crystal & space group & case & theory & remark & result \\
\hline
Li$_{2}$Tl$_{12}$TiNb$_{6}$O$_{24}$ & C2/m & - & hybrid DFT (HSE06) & - & calculated band-gap energy (incl. SOC) 3.13 eV; density 6.06 g/cm³; formation energy with respect to competing phases 42 meV atom⁻¹ \\
BaB$_{2}$Se$_{6}$ & Cmce & temperature: 300, bands: hse06, carriers: holes, doping: 19 & derived from HSE06 and from r2SCAN's bands fitted to HSE06's (with spin-orbit coupling) & - & calculated band-gap energy (incl. SOC) 2.62 eV \\
Mg$_{3}$InSb$_{5}$Se$_{6}$S$_{6}$ & Cm & - & r2SCANh & - & calculated band-gap energy (incl. SOC) 1.98 eV; density 4.20 g/cm³; formation energy with respect to competing phases 41 meV atom⁻¹ \\
Cs6Ta5ReOCl2F32 & P1 & - & hybrid DFT (HSE06) & - & calculated band-gap energy (incl. SOC) 2.92 eV \\
MgIn$_{2}$SnO$_{6}$ & Ibca & temperature: 300, bands: hse06, carriers: electrons, doping: 19 & derived from HSE06 and from r2SCAN's bands fitted to HSE06's (with spin-orbit coupling) & - & calculated band-gap energy (incl. SOC) 3.16 eV \\
TmY$_{7}$Ac$_{8}$O$_{24}$ & P$\bar{1}$ & - & hybrid DFT (HSE06) & 4f levels left out & calculated band-gap energy (incl. SOC) 5.80 eV \\
ordered Mg$_{0.25}$Hg$_{0.75}$As$_{4}$ & P1 & temperature: 600, carriers: electrons, doping: 19 & r2SCAN's bands with HSE06's correction to the gap (with spin-orbit coupling) & - & calculated band-gap energy (incl. SOC) 0.97 eV \\
GaSeCl & P$\bar{3}$m1 & - & HSE06+D3 & - & calculated band-gap energy (incl. SOC) 3.14 eV; formation energy with respect to competing phases 23 meV atom⁻¹ \\